formula; symmetry; theory; long-wavelength limit of the optical refractive index n∞; high-frequency dielectric constant; refractive index n (λ = 589 nm); birefringence in the long-wavelength limit; 589 nm birefringence; Abbe's number
TiZnTeO₆; P3̄1c; r2SCAN shifted to the HSE06 gap; 2.09; 4.39; 2.15; 0.157; 0.172; 25